W3Zn2CdGa6 in Fmmm, No. 69 / HSE12 / theoretical band gap 0.00 eV